Compound	Symmetry	System	Method	Work function Φ [eV]
CaTh4As5	Immm	(010) surface	DFT (r2SCAN)	2.94